compound & space group & system & theory & remark & result \\
\hline
polar orthorhombic (Pca21) Hf0.5Zr0.5O2 with S on 6.25% of the anion sites & - & fully relaxed, single Hf$_{16}$Zr$_{16}$O$_{60}$S$_4$ SQS & LDA & not checked against measurements & Hill bulk modulus 214 GPa; Hill shear modulus 90 GPa \\
Pt-substitutional Co in freestanding ML 1T-PtS$_2$ & - & - & r²SCAN+rVV10 + SOC & such values missed their lab check & transition level above valence band (+1/0) -0.39 eV; transition level below conduction band (+1/0) 2.41 eV; transition level relative to the vacuum level (+1/0) -6.99 eV; transition level above valence band (0/-1) 0.88 eV; transition level below conduction band (0/-1) 1.14 eV; transition level relative to the vacuum level (0/-1) -5.72 eV \\
OC(O)C(O)CC(O)O(a) → OC(O)CC(O)CO(a) + O(a) on the Cu(111) facet & - & - & harmonic transition-state theory on RPBE//rev-vdW-DF2 & a lower path, on which other bonds change too, may exist & log10 of the forward rate constant in s⁻¹ (200 °C) -1.2; log10 of the forward rate constant in s⁻¹ (300 °C) 1.3; log10 of the forward rate constant in s⁻¹ (400 °C) 3.1; log10 of the backward rate constant in s⁻¹ (300 °C, per site at unit coverages) 5.9 \\
OH-terminated amorphous HfO$_2$ (6.7 OH nm⁻²) & - & N atom (in C8H25N4Zr; bonded to 2 C and Zr; one of 2 alike) of reacted Zr(NMe2)4 (turned into C8H25N4Zr (with H from the slab, on Hf and O)), adsorbate coverage of 0.84 per nm² & r²SCAN on r²SCAN+rVV10 geometries & one small patch, and a learned potential made the glass; other products may be lower & Bader charge of N (ground state) -1.29 e; Bader charge of N (with the core hole, counting its charge) -1.21 e; adsorbate's gain of Bader electrons with the core hole (which overstates the charge transfer) 0.16; range of the initial-state N 1s shifts over the like atoms (highest less lowest) 0.08 eV \\
Al(CH$_3$)F$_2$(ads) → Al(CH$_3$)F(ads) + F(ads) on NiAl(110) with mixed Al/Ni termination & - & - & harmonic transition-state theory on r²SCAN+rVV10//rev-vdW-DF2 & the same calculation in rev-vdW-DF2 missed its lab check on barriers & log10 of the forward rate constant in s⁻¹ (200 °C) 4.4; log10 of the forward rate constant in s⁻¹ (300 °C) 5.9; log10 of the forward rate constant in s⁻¹ (400 °C) 7.0; log10 of the backward rate constant in s⁻¹ (300 °C, per site at unit coverages) 11.8; log10 of the reaction probability per collision from the gas (300 °C) 0.0 \\
NHN(a) → NH(a) + N(a) on the Rh(111) facet & - & - & optB88-vdW//rev-vdW-DF2 & the same calculation in rev-vdW-DF2 missed its lab check & activation barrier from the adsorbed reactant 1.05 eV \\
alpha-Al$_2$O$_3$ & R$\bar{3}$c & vacancy-carbon pair (Va$_\text{O}$–C$_\text{Al}$), charge 0, spin 1/2, about C1 symmetry, nucleus: O with 4 Al at 1.80 to 2.03 Å, 2.41 Å from the atom with the most spin & HSE06 & this charge is never the stable one & net p spin on the atom (in its PAW sphere) 0.028 electrons \\
(2×2)-O/Ru(0001) (0.25 ML, hcp hollow) & - & Si atom (in Cl4Si2; bonded to 2 Cl and Si, and to 2 Ru of the surface) of reacted Si2Cl6 (split into Cl4Si2 (on O and Ru) and 2 × Cl (on Ru)), adsorbate coverage of 0.99 per nm² & PBEsol ΔSCF on r²SCAN+rVV10 geometries & not checked against measurements; other products may be lower & core-level Si 2p3/2 binding-energy shift (relative to Si bonded to 3 Cl and Si in gaseous Si2Cl6, after adding the adsorbate-free surface's work function) -3.10 eV \\
GaN & P63mc & wurtzite structure, in tension along [10-10], other stresses relaxed & r2SCAN & - & transverse strain (along [-12-10], at 15% tensile strain) -2.6 %; transverse strain (along [-12-10], at 17.5% tensile strain) -2.7 %; transverse strain (along [-12-10], at 20% tensile strain) -2.5 %; transverse strain (along [-12-10], at 22.5% tensile strain) -1.5 % \\
N$_2$H$_4$* + Br* → NH$_2$NH* + HBr* on Mo(110) & - & - & harmonic transition-state theory on optB88-vdW//rev-vdW-DF2 & the same calculation in rev-vdW-DF2 missed its lab check on barriers; only an estimate, as no saddle converged & log10 of the forward rate constant in s⁻¹ (200 °C, per site at unit coverages) -4.5; log10 of the forward rate constant in s⁻¹ (300 °C, per site at unit coverages) -1.3; log10 of the forward rate constant in s⁻¹ (400 °C, per site at unit coverages) 0.9; log10 of the backward rate constant in s⁻¹ (300 °C, per site at unit coverages) 8.7 \\
TiSi$_2$ & Cmcm & off-center O on the Si site, 4c silicon site, first neighbor another silicon atom 2.51 Å away & RPBE + defect scattering theory & not checked against measurements & residual resistivity in the dilute limit (averaged over directions) 74.5 μΩ cm per at.% \\
bare a-InGaZnO$_4$ & - & Zn atom (in CH3Zn; bonded to C, and to 2 O of the surface) of reacted ZnMe2 (split into CH3Zn (on O) and CH3 (on In)), adsorbate coverage of 0.86 per nm² & r²SCAN on r²SCAN+rVV10 geometries & one small patch, and a learned potential made the glass; other products may be lower & Bader charge of Zn (ground state) 1.01 e; Bader charge of Zn (with the core hole, counting its charge) 1.59 e; adsorbate's gain of Bader electrons with the core hole (which overstates the charge transfer) 0.21 \\
polar orthorhombic (Pca21) HfO2 with La on 6.25% of the cation sites, Ce on 3.12% of the cation sites and compensating vacancies on 1.56% of the O sites & - & stress-free, one quasi-random Hf29La2CeO63 cell, uniform polarization reversal with oxygen crossing the cation planes, through Pbcm & LDA & the same calculation in r2SCAN+rVV10 missed its lab check; real films switch at far lower fields & intrinsic coercive field from the path's steepest slope (forward) 18.0 MV/cm; intrinsic coercive field from the path's steepest slope (backward) 17.7 MV/cm \\
a-SiO$_2$ (4.1 OH/nm²) & - & band of the bend of OH bonded to Si (mixed with the antisymmetric N-C stretch of CH3 bonded to N; the highest in wavenumber of 3 such; one mode per cell) at the reacting site after the step O-H* + SiMe2(NMe2)2 → O-SiMe(NMe2)2* + CH4, cell area 1.5 nm² & r²SCAN+rVV10 & one small patch, and a learned potential made the glass; the product may have lower forms & share of the named motion in the band 54 % \\
Ru6/Ir(111) & - & non-reacted adsorption configuration & r²SCAN+rVV10 & this method missed its lab check; the program warned about an electronic state; its magnetic state differs between methods & energy of the heaped or upright form less the flat-lying form 1.01 eV \\
gaseous Zn(tBu) & - & name: (tert-butyl)zinc & PBE0-D3(BJ)//ωB97X-D3(BJ) & not checked against measurements & vertical ionization energy 6.71 eV; adiabatic ionization energy 6.57 eV; vertical electron affinity 0.71 eV; adiabatic electron affinity 0.81 eV; anion vertical detachment energy 0.85 eV \\
Si dangling bond (backed by two Si and one O) near the interface of SiO2 on Si(001) (model 3) & - & 0.7 Å into the Si from interface 2, total charge 0, reaction: Si• + H2 → Si-H + H & LC-ωPBE + transition-state theory with a kT/h prefactor & one path at one site in one model; the released atom ends up bonded, not free; the same calculation in HSE06 missed its lab check & log10 of the zero-point-corrected forward rate per second (at 125 °C) 4.9; log10 of the zero-point-corrected forward rate per second (at 400 °C) 8.4; log10 of the zero-point-corrected reverse rate per second (at 125 °C) 5.2; log10 of the zero-point-corrected reverse rate per second (at 400 °C) 8.6 \\
the reactant complex of the gas-phase reaction Si(CH3)3(N(CH3)2) + C6H5OH → Si(CH3)3(OC6H5) + HN(CH3)2 & - & singlet; second reactant: a molecular model of a phenolic hydroxyl; surface modeled: an oxidised carbon mask, or a resist & ωB97X-D3(BJ) & - & H-N distance (bond that the reaction forms) 1.83 Å; H-N Mayer bond order (bond that the reaction forms) 0.07 \\
Si0.5Ge0.5(100)-(2×1), with one F on each dimer atom & - & etch step F2(g) → F (on a further Ge) + F (on a further Si), with the surface's Ge-Si parted (the first reaction of F2 near the Si-Ge back bond of (*Ge)SiF3; once the site has reacted with 2 F2), at a site where one Ge atom starts bonded to Si at 2.36, Ge at 2.43, Ge at 2.44, Ge at 2.45 Å, 1.22 nm² cell & transition-state theory on rev-vdW-DF2//r²SCAN+rVV10 & r2SCAN+rVV10 missed its lab check on barriers; another bond may react more easily; one random arrangement of the alloy; the saddle may be that of another motion & log10 of the rate of crossing the barrier in s⁻¹ (from the gas at 1 Torr, per free site, 25 °C) 2.9; log10 of the rate of crossing the barrier in s⁻¹ (from the gas at 1 Torr, per free site, 250 °C) 3.1; log10 of the rate of crossing the barrier in s⁻¹ (from the gas at 1 Torr, per free site, 600 °C) 3.3 \\
w-GaN:Er with Er at 4.17% of cation sites & - & fully relaxed, single Ga$_{46}$Er$_2$N$_{48}$ SQS & PBEsol & not checked against measurements & static permittivity perpendicular to c (at fixed strain) 10.34; static permittivity along c (at fixed strain) 11.51 \\
isolated neutral Zn–Mo atom pair & - & lowest-lying state found, central collision (b = 0), energy in the centre-of-mass frame & scalar-relativistic LDA & not checked against measurements & distance of closest approach (at 1000 eV) 0.608 Å; distance of closest approach (at 3000 eV) 0.4321 Å \\
rutile SnO2 & P42/mnm & Pt on Sn's site, neutral & PBEsol & - & distance from Pt to O (the 6 nearest O) 2.02 Å; stretching force constant between Pt and O (the 6 nearest O) 11.0 eV/Å² \\
the gas-phase reaction Al(CH3CH(CH2)CH3)2(acac) → Al(CH3CH(CH2)CH3)(acac) + CH3CH(CH2)CH3 & - & acac: acetylacetonate & PBE0-D3(BJ) & not checked against measurements & reaction enthalpy at 298 K 299.2 kJ/mol; reaction entropy at 298 K and 1 bar 210 J/(mol K) \\
isolated neutral Br–Zr atom pair & - & lowest-lying state found, central collision (b = 0), energy in the centre-of-mass frame & scalar-relativistic PBE0 & not checked against measurements & distance of closest approach (at 1 eV) 1.861 Å; distance of closest approach (at 3 eV) 1.795 Å; distance of closest approach (at 10 eV) 1.645 Å; distance of closest approach (at 30 eV) 1.433 Å; distance of closest approach (at 100 eV) 1.146 Å; distance of closest approach (at 300 eV) 0.878 Å \\